r2SCAN-D4/SMD//B3LYP-D4 predicts that the Si etch reaction in which HF₂⁻(aq) accompanied by NH₄⁺(aq) cleaves the Si-Si bond of the model cluster SiH(SiH₃)₂-SiH₃ (associative reaction path, 1 M etchant as a preformed complex, 3 added explicit waters) (remark: this method missed its lab check) has an overall free-energy barrier ΔG‡ (25 °C, largest climb from the reactants or any earlier minimum) of 120.6 kJ mol⁻¹ and a common logarithm of the transition-state theory (TST) rate per bond per second with 1 molar pre-associated etchant at 25 °C of -8.3.
DLPNO-CCSD(T)/CBS//B3LYP-D4 plus ωB97M-V/SMD solvation gives the aqueous cleavage of the Si-H bond of Si(SiH3)3-H (a cluster model of silicon) by HF with HCl (3 further explicit waters, etchant at 1 mol/L, its parts already together, direct path with no adduct) (remark: this method missed its lab check) an overall free-energy barrier ΔG‡ (25 °C, largest climb from the reactants or any earlier minimum) of 102.8 kJ mol⁻¹ and a common logarithm of the transition-state theory (TST) rate per bond per second with 1 molar pre-associated etchant at 25 °C of -5.2.
DLPNO-CCSD(T)/CBS//B3LYP-D4 plus ωB97M-V/SMD solvation gives Si–O bond scission in SiF₃-OSi(OH)₃, a molecular model of SiO₂, via acidic hydrolysis with H₃O⁺ in water (extra explicit waters: 3, etchant: 1 M, mechanism: associative, path: alternative to the lowest found) (remark: this method missed its lab check; probably too high, as the hydronium must stay beside the bond) an overall free-energy barrier ΔG‡ (25 °C, largest climb from the reactants or any earlier minimum) of 83.0 kJ mol⁻¹.
ωB97M-V/C-PCM//B3LYP-D4 gives the reaction of HCl with Si(OSiH₃)F₂–OSiH₃ (model compound for SiO₂) that cleaves the Si–O linkage in aqueous solution (with 3 additional explicit waters, etchant as a preformed complex at 1 M, direct adduct-free alternative to the lowest pathway located) (remark: this method missed its lab check) an overall free-energy barrier ΔG‡ (25 °C, largest climb from the reactants or any earlier minimum) of 94.0 kJ mol⁻¹.
PBE0-D3(BJ)/SMD//B3LYP-D4 predicts that Si–O bond cleavage in Si(OH)₃-OSiH₃ (a cluster model of SiO₂) by NH₂O⁻ in aqueous solution (microsolvated by 3 extra waters, 1 mol/L etchant, associative route) (remark: this method missed its lab check) has an overall free-energy barrier ΔG‡ (25 °C, largest climb from the reactants or any earlier minimum) of 66.4 kJ mol⁻¹ and a log10 of the per-bond transition state theory rate in s⁻¹ at 25 °C in 1 M etchant of 1.2.
LC-ωPBE-D3(BJ)/SMD//B3LYP-D4 gives the SiON wet-etch step in which OH⁻ cleaves the Si-O bond of the model cluster Si(NH₂)₃-OSiH₃ in water (microsolvated by 3 extra waters, 1 mol/L etchant, associative route) (remark: this method missed its lab check) an overall free-energy barrier ΔG‡ (25 °C, largest climb from the reactants or any earlier minimum) of 72.1 kJ mol⁻¹ and a log10 of the per-bond transition state theory rate in s⁻¹ at 25 °C in 1 M etchant of 0.2.
LC-ωPBE-D3(BJ)/SMD//B3LYP-D4 predicts that Si–Ge bond cleavage in SiH₂(GeH₃)-GeH₃ (SiGe cluster model) by two HF molecules in aqueous solution (extra explicit H2O: 3, etchant: 1 mol/L, preassociated, pathway: direct, no adduct) (remark: this method missed its lab check; ωB97M-V's barriers for Ge and SiGe are far above those from measured etch rates) has an overall free-energy barrier ΔG‡ (25 °C, largest climb from the reactants or any earlier minimum) of 123.8 kJ mol⁻¹ and a common logarithm of the transition-state theory (TST) rate per bond per second with 1 molar pre-associated etchant at 25 °C of -8.9.
r2SCAN-D4/SMD//B3LYP-D4 predicts that the aqueous cleavage of the Si-N bond of Si(NH2)2F-NHSiH3 (a cluster model of silicon nitride) by H3PO4 (6 further explicit waters, etchant at 1 mol/L, an alternative to the lowest path found, associative path) (remark: this method missed its lab check; ωB97M-V's Si-N barriers are far below those from measured etch rates) has an overall free-energy barrier ΔG‡ (25 °C, largest climb from the reactants or any earlier minimum) of 29.7 kJ mol⁻¹.
LC-ωPBE-D3(BJ)/SMD//B3LYP-D4 predicts that the aqueous cleavage of the Zr-O bond of Zr(OH)3-OZr(OH)3 (a cluster model of ZrO2) by water (3 further explicit waters, in pure water, hydrolysis) (remark: this method missed its lab check; the metal has fewer neighbors than in many solids, so may react far more easily than its film; the metal may hold too few waters; ωB97M-V's barriers on metals are below measured ones; forms with a further bridge, which can be much lower, were left out) has an overall free-energy barrier ΔG‡ (25 °C, largest climb from the reactants or any earlier minimum) of 54.3 kJ mol⁻¹ and a lg(k/s⁻¹) per bond from Eyring theory in pure H2O at 25 °C of 3.3.
ωB97M-V/SMD//B3LYP-D4 predicts that the aqueous cleavage of the Si-O bond of SiF3-OSi(OH)F2 (a cluster model of SiO2) by OH⁻ (3 further explicit waters, etchant at 1 mol/L, associative path) (remark: this method missed its lab check) has an overall free-energy barrier ΔG‡ (25 °C, largest climb from the reactants or any earlier minimum) of 61.5 kJ mol⁻¹ and a log10 of the per-bond transition state theory rate in s⁻¹ at 25 °C in 1 M etchant of 2.0.
PBE0-D3(BJ)/SMD//B3LYP-D4 gives the aqueous cleavage of the Si-O bond of Si(OSiH3)3-OSiH3 (a cluster model of SiO2) by H3PO4 (3 further explicit waters, etchant at 1 mol/L, associative path) (remark: this method missed its lab check) an overall free-energy barrier ΔG‡ (25 °C, largest climb from the reactants or any earlier minimum) of 77.6 kJ mol⁻¹ and a log10 of the per-bond transition state theory rate in s⁻¹ at 25 °C in 1 M etchant of -0.8.
r2SCAN-D4/SMD//B3LYP-D4 predicts that the aqueous cleavage of the Si-N bond of Si(NHSiH3)2F-NHSiH3 (a cluster model of silicon nitride) by NH3 (3 further explicit waters, etchant at 1 mol/L, associative path) (remark: this method missed its lab check; ωB97M-V's Si-N barriers are far below those from measured etch rates) has an overall free-energy barrier ΔG‡ (25 °C, largest climb from the reactants or any earlier minimum) of 76.2 kJ mol⁻¹ and a log10 of the per-bond transition state theory rate in s⁻¹ at 25 °C in 1 M etchant of -0.6.
LC-ωPBE-D3(BJ)/SMD//B3LYP-D4 gives the aqueous oxidation of the Ge-Si bond of GeH3-SiH3 (a cluster model of SiGe) by H2O2 (3 further explicit waters, etchant at 1 mol/L, an alternative to the lowest path found, one-step oxidation) (remark: this method missed its lab check; ωB97M-V's barriers for Ge and SiGe are far above those from measured etch rates) an overall free-energy barrier ΔG‡ (25 °C, largest climb from the reactants or any earlier minimum) of 160.5 kJ mol⁻¹.
DLPNO-CCSD(T)/CBS//B3LYP-D4 plus ωB97M-V/SMD solvation gives the aqueous cleavage of the Si-Si bond of SiH(OH)-SiH2 in the ring SiH(OH)(SiH2)3 (a cluster model of amorphous silicon) by water (direct reaction in pure water with 3 more waters included explicitly, no intermediate adduct) (remark: this method missed its lab check) an overall free-energy barrier ΔG‡ (25 °C, largest climb from the reactants or any earlier minimum) of 75.3 kJ mol⁻¹ and a lg(k/s⁻¹) per bond from Eyring theory in pure H2O at 25 °C of -0.4.
ωB97M-V/SMD//B3LYP-D4 predicts that Si–O bond cleavage in Si(OH)₃-OSiH₃ (a cluster model of SiO₂) by OH⁻ in aqueous solution (no further explicit waters, etchant at 1 mol/L, associative path) (remark: this method missed its lab check; with so few waters the separated reactants lie too high, so the etchant seems too reactive) has an overall free-energy barrier ΔG‡ (25 °C, largest climb from the reactants or any earlier minimum) of 52.8 kJ mol⁻¹ and a log10 of the per-bond transition state theory rate in s⁻¹ at 25 °C in 1 M etchant of 3.5.
ωB97M-V/C-PCM//B3LYP-D4 predicts that the aqueous oxidation of the Si-Si bond of SiH2-SiH2 in the ring SiH2(SiH2)5 (a cluster model of amorphous silicon) by HO2⁻ (extra explicit H2O: 3, etchant: 1 mol/L, reaction type: multistep oxidation) (remark: this method missed its lab check) has an overall free-energy barrier ΔG‡ (25 °C, largest climb from the reactants or any earlier minimum) of 42.4 kJ mol⁻¹ and a log10 of the per-bond transition state theory rate in s⁻¹ at 25 °C in 1 M etchant of 5.4.